{"compound": "RhCuAl2", "space_group": "P4/mmm", "method": "MACE-MPA-0 (machine-learned potential)", "remark": "without LO-TO splitting", "highest zone-center phonon frequency [cm-1]": 316}
{"compound": "cubic SrCl2", "system": "(111)-plane biaxial strain: +2.4%, cell clamped out of plane", "method": "r2SCAN", "mean distance to the nearest neighbour [Å]": 3.042, "shortest distance from Cl to its first shell of neighbours [Å]": 3.042, "longest distance from Cl to its first shell of neighbours [Å]": 3.088}